Calculated properties

## CrRh3 [Pm-3m]
r2SCAN meta-GGA results
computed E_gap: 0.00 eV